Computed values

With RPBE + transition-state theory with a kT/h prefactor, we obtain for a germanium dangling bond back-bonded to three oxygen atoms near the interface of GeO$_2$ with Ge(001) (3.7 Å into the amorphous GeO2 from interface 2, total charge 0, reaction: Ge-H + NH3 → Ge-NH2 + H2) (remark: one path at one site in one model; the bonds that change differ from those named; more than one step, with one saddle converged; the products have a lower arrangement; not checked against measurements) a log10 of the zero-point-corrected reverse rate per second (at 125 °C) of -2.4 and a log10 of the zero-point-corrected reverse rate per second (at 400 °C) of 4.1.
Calculations on an O atom (neighbours Ga at 1.84 Å (which has 4 O), In at 2.17 Å (6 O), In at 2.19 Å (6 O)) in amorphous In-Ga-Zn oxide (In:Ga:Zn = 3:1:1) (defect-free, quenched sample 8, 1 eV broadening, energy scale calibrated to ZnO's measured peak) with r2SCAN with half a core hole (remark: such values missed their lab check; a learned potential made the glass) yield an onset of the O K-edge absorption (where the cross-section reaches 0.25 Mb) of 532.21 eV, a centroid of the O K-edge absorption (over 528 to 548 eV) of 538.28 eV, a peak energy of the O K-edge absorption (1st of 2 peaks) of 534.4 eV and a peak energy of the O K-edge absorption (2nd of 2 peaks) of 537.7 eV.
With r²SCAN, we obtain for Zn$_2$SnO$_4$ (P$_{4122}$):Zr_Zn 12.5%, 3.1×10²¹ cm⁻³ (periodic array of neutral dopants, site beside 4 O, at the undoped r2SCAN lattice, site symmetry 1, no spin-orbit coupling) (remark: not checked against measurements; the host is distorted throughout the cell; another form is close in energy, and other methods may prefer it) a shift of the valence band edge on doping (aligned at the host's cores) of -0.062 eV, a spectral weight kept by the valence band edge of 71 % and a share of the valence band edge on Zr of 0.2 %.
Calculations on an ordered monolayer of the sulfonic acid C12H26O3S (R-SO3H → RSO3* + ½ H2, R = dodecyl) on pristine (110) face of NiAl (4.33 molecules per nm², 1 per cell) with rev-vdW-DF2 (remark: not checked against measurements) yield a reaction energy per molecule (from the uncoated surface and the gas, negative if favourable) of -2.76 eV, a reaction energy per area (from the uncoated surface and the gas, negative if favourable) of -12.0 eV/nm² and a work function of the uncoated surface of 4.95 eV.
With r2SCAN on r2SCAN+rVV10 geometries, we obtain for a surface Hf atom (bonded to 3 O and 4 F, and to F of the adsorbate; 2.1 Å below the adsorbate-free surface's top heavy atom) beside intact adsorbed HF on fluorinated m-HfO$_2$($\bar{1}$11) slab with 18.3 F atoms per nm² of surface (coverage 0.76 per nm²) (remark: the surface is metastable, as it has a lower form; a bond of the surface opens) a Bader charge of Hf (ground state) of 2.74 e and a Bader charge of Hf (with the core hole, counting its charge) of 2.93 e.
With r²SCAN, we obtain for diffusion of the pair of substitutional P and a vacancy on Al sites along the Σ3 (112)[1-10] symmetric tilt grain boundary in L12 Al3Sc (remark: not checked against measurements) a segregation energy from the same defect in bulk Al3Sc (negative if bound) of -1.55 eV.
Calculations on a free-standing (011) film of 8 cation layers cut from antipolar orthorhombic (Pbca) Hf0.5Zr0.5O2 (indexed on a 10.0 × 5.2 × 5.1 Å cell, Hf and Zr in alternate planes, with 6 H2O taken up on each face per 73 Å² cell) with r2SCAN on r2SCAN+rVV10 geometries (remark: not checked against measurements) yield an energy relative to the bulk monoclinic (P21/c) phase and free H2O at 0 K of -6.0 meV per cation and an energy of the crystal that it was cut from relative to the bulk monoclinic (P21/c) phase of 40.9 meV per cation.
Calculations on atomic F adsorbed on Si-terminated MnP-type RhSi(011) (axes b < a < c) precovered with 7.6 F per nm² (1.58 nm² cell) with r2SCAN+rVV10//rev-vdW-DF2 (remark: the same calculation in rev-vdW-DF2 missed its lab check on clean surfaces; the surface itself rearranges; the layer rearranges into a higher form than its reference, and a lower one may exist; an adsorbed state may be short-lived; the search may have missed a lower arrangement of the layer) yield an adsorption energy (negative if bound) of -4.94 eV and a change in adsorption energy from the clean surface (positive if weaker) of 0.47 eV.
Calculations on BH$_2$ adsorbed on the (0001) surface of ruthenium precovered with 1.3 hfac per nm² (1.59 nm² cell, hfac: hexafluoroacetylacetonate) with RPBE//rev-vdW-DF2 (remark: the same calculation in rev-vdW-DF2 missed its lab check on clean surfaces; the clean surface's cell may differ in width) yield a change in adsorption energy from the clean surface (positive if weaker) of -0.01 eV.
Calculations on an ordered alloy with Se on 1 of 16 Ge sites in Ge in Fd-3m (neutral Ge15Se cell of symmetry F-43m, in shear on (111) along [11-2], other stresses relaxed) with r²SCAN yield a distance between the Ge-Ge neighbours that the load stretches most (at 17.5% shear strain) of 2.512 Å, a distance between the Ge-Ge neighbours that the load stretches most (at 21% shear strain) of 2.525 Å, a distance between the Ge-Ge neighbours that the load stretches most (at 24.5% shear strain) of 2.535 Å, a distance between the Ge-Ge neighbours that the load stretches most (at 28% shear strain) of 2.543 Å, a distance between the Ge-Ge neighbours that the load stretches most (at 31.5% shear strain) of 2.552 Å and a distance between the Ge-Ge neighbours that the load stretches most (at 35% shear strain) of 2.562 Å.
With HSE06-D3(BJ) on r2SCAN+rVV10 geometries, we obtain for a parallel bilayer of MgBr2 on HfSe2 midway between AbC AbC and AbC BcA stacking (sites lettered from the bottom, anions in capitals, strained to a common lattice) (remark: not checked against measurements; sensitive to the layer spacing, which this method didn't relax) an energy relative to AbC AbC stacking of 22.93 meV per unit cell.
With HSE06-D3(BJ) on r2SCAN+rVV10 geometries, we obtain for antiparallel (AP) GaSe-type AlSe on HfSe$_2$, stacked AbC AccA from bottom to top (sites lettered from the bottom, anions in capitals, strained to a common lattice) (remark: not checked against measurements) an electrostatic potential step (vacuum above minus below) of 43.3 mV.
Calculations on a 2D PbSnSSe sheet with the SnS prototype structure, Sn and S on the upper face and Pb and Se on the lower face (relaxed from a polar start) with GGA-PBEsol (remark: not checked against measurements) yield a valence band maximum relative to the vacuum above of -4.689 eV and a conduction band minimum relative to the vacuum above of -3.515 eV.
With r2SCAN+rVV10, we obtain for rock-salt MgO with 2 Ga and 2 Li on Mg sites in a 16-formula-unit supercell (lowest arrangement found, stress-free, space group P4/mmm) (remark: not checked against measurements) a share of O in the valence band edge of 0.97.
Calculations on Mg at the coincidence interface of Ir(111) with N-terminated TiN(111) (one solute atom per 1.02 nm², matched at 16:13 surface cells, rotated by 13.9°, TiN strained by 0.8% and 0.8%) with GGA-PBEsol (remark: the same calculation in r2SCAN missed its lab check; an idealized interface, with no sites tried inside the TiN) yield a Rice-Wang change in the work of separation per solute atom (negative if embrittling) (solute on the TiN fracture surface) of -0.17 eV.
With ωB97M-V/SMD//B3LYP-D4 with no outer waters, we obtain for Pb(C$_{10}$H$_{12}$N$_2$O$_8$)²⁻ (aq) (roughly trigonal prismatic, singlet, ligand bound by 2 amine N and 4 carboxyl O; ligand, in any protonation state: ethylenediaminetetraacetate) a HOMO energy of -8.788 eV, a LUMO energy (may be a diffuse state) of 0.842 eV, a continuum solvation energy of -754.5 kJ/mol and a dipole moment (about the center of mass) of 6.79 D.
With r2SCAN ΔSCF, we obtain for a Ga atom (neighbours O at 1.85, 1.86 and 1.93 Å; H at 1.58 Å; nearest metal In at 3.05 Å; 1.58 Å from the defect) at an O vacancy holding one H (charge +1; as H on metal; the missing O was bonded to 2 In and 1 Ga; nearest metals Ga at 1.8 Å, In at 2.5 Å, In at 2.5 Å, Zn at 3.2 Å and In at 3.6 Å) in amorphous In-Ga-Zn oxide (In:Ga:Zn = 5:1:6) (remark: not checked against measurements; a learned potential made the glass; without the cell's charged background, about 0.2 eV higher per unit of positive charge) a core-level Ga 2p binding-energy shift (relative to its element's mean in the defect-free film) of 0.13 eV.
With PBE0-D3(BJ) on r2SCAN+rVV10 geometries, we obtain for the reaction Zr-O + HBr → Zr-Br + H-O of one molecule with one Zr-O bond in amorphous Zr$_2$Al$_2$O$_7$ network (at one 2.11 Å bond picked as typical, with the attacked Zr bonded to 7 O, and the leaving O to 1 Al and 2 Zr at angles of 107° and 115° to the bond) (remark: a learned potential made the glass) a computed gap of the cell at Γ (before the molecule comes) of 6.20 eV.
Calculations on Ge-substituted InAlP$_2$ (P-4m2, 6.25% of Al atoms replaced, dopant density 6.8×10²⁰ cm⁻³) (ordered alloy, periodic array of neutral dopants, at the undoped r2SCAN lattice, no spin-orbit coupling) with r²SCAN (remark: not checked against measurements; one dopant per cell can't show mixed charge states) yield a number of free carriers per dopant in the host's bands of 0.00.
With r²SCAN, we obtain for interstitial H in zinc-blende ZnS in F-43m (charge +1, C3v symmetry, local vibrational mode: the 2nd highest of 4 found about its light atoms, a bend or wag of H across its bond to S, 2-fold degenerate) a harmonic wavenumber of 403 cm-1 and a harmonic wavenumber (64-site cell, one k-point) of 425 cm-1.
With RPBE//rev-vdW-DF2, we obtain for the decomposition of SiH$_3$CH$_3$* to SiH$_2$CH$_3$* + H* over silicon-terminated NbSi$_2$(10$\bar{1}$2) with preadsorbed bromine (6.5 atoms/nm²) (1.53 nm² cell) (remark: the surface itself rearranges; it binds differently on the clean surface) an energy of the transition state less that on the clean surface, both relative to the gas of 1.45 eV.
Calculations on a sulfur atom occupying an oxygen lattice site (S$_{O}$) in alpha-alumina in R$\bar{3}$c (charge +1, spin 1/2, about C2 symmetry, nucleus: S with 4 Al at 2.13 to 2.28 Å, part of the defect and with the most spin) with PBEsol on HSE06 geometries (remark: this charge is never the stable one) yield a quadrupole coupling eQVzz/h of ³³S of -34.0 MHz and a net spin on the atom (in its Voronoi cell) of 0.540 electrons.
With HSE, we obtain for Ir on Zr's site in monoclinic ZrO2 in P21/c (charge 0, spin 1/2, about C1 symmetry, nucleus: O with 3 Zr at 2.08 to 2.15 Å, 2.77 Å from the atom with the most spin) a net p spin on the atom (in its PAW sphere) of 0.030 electrons.
With r2SCAN+rVV10, we obtain for the band of the O-H stretch of weakly hydrogen-bonded OH bonded to Si (3 modes per cell) at the reacting site after the step O-SiMe3* + Si2Cl6 → O-Si(SiCl3)Cl2* + SiMe3Cl (earlier: SiMe3(NMe2) binds at O-H and loses NMe2 as HNMe2; SiCl3 = trichlorosilyl) on α-cristobalite SiO$_2$(101) surface with 4.9 single silanol groups per nm² (1.6 nm² cell) (remark: such values missed their lab check in r2SCAN+rVV10; the product may have lower forms; rough for a hydrogen-bonded group) an anharmonic wavenumber (Morse estimate) of 3560 cm-1.